DFT results

crystal; space group; case; functional; result
Np2ZrS6 (neptunium zirconium sulfide); C2/m; Np-237 Mossbauer data; r2SCAN+rVV10; δIS (Np, rel. to NpAl2) -1 mm/s
Cs2LiMoCl6; R-3m; -; r2SCAN+U+rVV10; calculated smallest direct band-gap energy Eg,dir 3.64 eV
Ca2MnRh3Ge4 (calcium manganese rhodium germanide); P-4m2; -; DFT (r2SCAN); "shear modulus of elasticity 31.3 GPa; modulus of elasticity in tension 85.7 GPa; transverse contraction ratio 0.37; theoretical density 6.75 g/cm^3; K 108 GPa; elastic anisotropy index Aᵁ 0.47"
K8BaTe6 (potassium barium telluride); I-42m; -; r2SCAN+rVV10; "Drude plasma frequency 2.22 eV; vF,rms 4.30 ×10⁵ m/s; bulk resistivity × electron mean free path 109 ×10⁻¹⁶ Ω m²; minimum plasma frequency 0.41 eV; largest intraband plasma frequency 3.79 eV; resistivity–mean free path product along the best axis 50.5 ×10⁻¹⁶ Ω m²"
Ba2PdPt4Sn3 intermetallic; P-4m2; -; DFT (r2SCAN); density of states at the Fermi energy including spin-orbit interaction 0.54 per eV per atom
double perovskite LiSr2ReO6; Fm-3m; -; DFT (r2SCAN); "K/μ 1.74; speed of longitudinal sound waves 5.39 km s⁻¹; transverse elastic wave velocity vt 3.07 km s⁻¹; average sound speed v_avg 3.42 km s⁻¹; Debye temperature (ΘD) 443 K; minimal lattice thermal conductivity (k_min) 1.2 W/m-K"
ZnC2O4·4H2O; P3_121; -; r2SCAN+rVV10; "K/μ 3.74; speed of longitudinal sound waves 3.60 km s⁻¹; transverse elastic wave velocity vt 1.60 km s⁻¹; average sound speed v_avg 1.80 km s⁻¹; Debye temperature (ΘD) 255 K; minimal lattice thermal conductivity (k_min) 0.85 W/m-K"
Cs3KCu2Cl6 (cesium potassium copper chloride); P-3m1; -; r2SCAN + SOC; r2SCAN band gap with spin-orbit coupling 2.45 eV
Y6InAl5; Immm; -; DFT (r2SCAN); "Y 4d PDOS per atom integrated over occupied states 2.2; occupied Y 4d band center relative to the Fermi level -2.14 eV; In 5s PDOS per atom integrated over occupied states 1.1; occupied In 5s band center relative to the Fermi level -6.16 eV; In 5p PDOS per atom integrated over occupied states 2.2; occupied In 5p band center relative to the Fermi level -2.44 eV"
Ta3Nb4Mo; P4/mmm; -; DFT (r2SCAN); bulk modulus B 195 GPa
FeAl; P4/mmm; -; DFT (r2SCAN); "average Bader charge of Fe -1.39 e; average Bader charge of Al 1.39 e"
CdSO4; Cmcm; -; DFT (r2SCAN); "band-gap shift per unit pressure 73.2 meV/GPa; calculated slope of Eg versus the natural logarithm of volume -4.25 eV; calculated volume deformation potential of the minimum direct band gap -5.76 eV; K 58.0 GPa"
Ca3YSb2 (calcium yttrium antimonide); Immm; -; r2SCAN+rVV10; "ε″ (interband, 0.5 eV) 7.1; ε″ (interband, 0.75 eV) 6.7; ε″ (interband, 1 eV) 7.5; ε″ (interband, 1.25 eV) 4.3; ε″ (interband, 1.5 eV) 3.1; ε″ (interband, 2 eV) 6.0"
Ti5Mo4In intermetallic; P4/mmm; -; DFT (r2SCAN); "minimum titanium–molybdenum bond distance d_min 2.65 Å; minimum titanium–indium bond distance d_min 2.96 Å"
GdNi2P2 (gadolinium nickel phosphide); I4/mmm; -; DFT (r2SCAN); "elastic stiffness C11 279 GPa; elastic stiffness C12 70.5 GPa; elastic stiffness C13 105 GPa; elastic stiffness C33 246 GPa; elastic stiffness C44 115 GPa; elastic stiffness C66 66.5 GPa"
La2MgAl3 intermetallic; R-3m; -; DFT (r2SCAN); bulk modulus B 61 GPa
NiCu8Au2 intermetallic; C2/m; -; DFT (r2SCAN); "real part ε1 of the complex permittivity for 633 nm light -12; imaginary part of the relative permittivity at 633 nm 13"
BaSnTeO6; P312; -; DFT (r2SCAN); "elastic stiffness C11 204 GPa; elastic stiffness C12 100 GPa; elastic stiffness C13 50.6 GPa; elastic stiffness C33 105 GPa; elastic stiffness C44 34.7 GPa; elastic stiffness C15 -15.2 GPa"
Sc4W2Si3C3; C2/c; -; DFT (r2SCAN); "Drude plasma frequency 2.14 eV; vF,rms 2.88 ×10⁵ m/s; bulk resistivity × electron mean free path 35.2 ×10⁻¹⁶ Ω m²; minimum plasma frequency 1.83 eV; largest intraband plasma frequency 2.48 eV; resistivity–mean free path product along the best axis 29.3 ×10⁻¹⁶ Ω m²"
ZnAl6 intermetallic; Cmcm; -; DFT (r2SCAN); "unscreened Drude plasma frequency ħω_p 8.28 eV; minimum unscreened plasma energy over polarizations 7.38 eV; ħω of the lowest plasmon 15.40 eV; quasi-static Q_LSPR (−ε1/ε2) at 633 nm 2.4; solar-weighted absorptance of an optically thick sample 9 %; visible light transmittance of a 10 nm film 8 %"
Ag2Be2F7; C2/m; -; DFT (r2SCAN); V/N 12.8 Å³/atom
Ba2Zn3In2 intermetallic; C2/m; -; DFT (r2SCAN); "real part ε1 of the complex permittivity for 633 nm light -0.05; imaginary part of the relative permittivity at 633 nm 10"
Sr3AcFe2O8 (strontium actinium iron oxide); Amm2; -; r2SCAN+U shifted to the HSE06 gap; "calculated optical absorption onset relative to Eg 0.03 eV; direct absorption onset at α = 10 μm⁻¹ 0.99 eV; coefficient of direct absorption for 589 nm light 5.2 per μm; limiting efficiency of a 0.5-micrometre-thick solar cell based on the direct absorption spectrum 29.9 %"
Ti2Fe2CoIrAl2; P-4m2; -; DFT (r2SCAN); "band-gap shift per unit pressure -0.5 meV/GPa; calculated slope of Eg versus the natural logarithm of volume 0.11 eV; calculated volume deformation potential of the minimum direct band gap 0.06 eV; K 218 GPa"
ZnTa4S8 (zinc tantalum sulfide); F-43m; -; DFT (r2SCAN); "Zn 3d PDOS per atom integrated over occupied states 10; Zn 3d-band center vs. VBM (occupied states) -7.12 eV; Ta 5d PDOS per atom integrated over occupied states 3.8; S 3p PDOS per atom integrated over occupied states 4.6; S 3p-band center vs. VBM (occupied states) -3.73 eV"
TiGeSi; Cmcm; -; DFT (r2SCAN); "elastic stiffness C11 260 GPa; elastic stiffness C12 64.6 GPa; elastic stiffness C13 91.5 GPa; elastic stiffness C22 169 GPa; elastic stiffness C23 65.9 GPa; elastic stiffness C33 291 GPa"
Ni2CoTe4 (nickel cobalt telluride); Imma; -; DFT (r2SCAN); "3d-projected local density of states at the Fermi level per eV per nickel atom 0.43; 3d-projected local density of states at the Fermi level per eV per cobalt atom 0.37; 5s-projected local density of states at the Fermi level per eV per tellurium atom 0.015; 5p-projected local density of states at the Fermi level per eV per tellurium atom 0.34"
C30H26Cu3N4O10; P-1; -; r2SCAN+rVV10; "valence band effective density of states Nv at 300 K 2.7e+20 cm⁻³; energy separation to the next valence band of the same spin 0.12 eV; absolute energy difference between the majority- and minority-spin VBMs 0.06 eV"
Bi2GeSe4; R3m; -; r2SCAN+rVV10; "shear modulus of elasticity 21.8 GPa; modulus of elasticity in tension 54.1 GPa; transverse contraction ratio 0.24; theoretical density 7.01 g/cm^3; K 31.7 GPa; elastic anisotropy index Aᵁ 1.6"
Cs3LaBr6 (cesium lanthanum bromide); C2/c; -; r2SCAN+rVV10; "me* (DOS) 21 mₑ; conduction band effective density of states Nc at 300 K 2.5e+21 cm⁻³; E_CB2 − E_CB1 0.00 eV; valence-band hole effective mass 8.4 mₑ; density-of-states mass md* for holes 6.8 mₑ; valence band effective density of states Nv at 300 K 4.5e+20 cm⁻³"
Ca2Pt3AuGe4 (calcium platinum gold germanide); P-4m2; -; DFT (r2SCAN); "shear modulus of elasticity 24.7 GPa; modulus of elasticity in tension 69.2 GPa; transverse contraction ratio 0.40; theoretical density 9.97 g/cm^3; K 112 GPa; elastic anisotropy index Aᵁ 1.0"
CaYIr intermetallic; C2/m; -; DFT (r2SCAN); "unscreened Drude plasma frequency ħω_p 2.99 eV; minimum unscreened plasma energy over polarizations 2.71 eV; ħω of the lowest plasmon 10.84 eV; solar-weighted absorptance of an optically thick sample 49 %; visible light transmittance of a 10 nm film 31 %; hyperbolic spectral bandwidth Δ(ħω) 0.00 eV"